At the DFT (r2SCAN) level, the (101) surface of Ba15PbCu32O32 (I-4m2) shows a surface energy per unit area of 0.8 J/m2.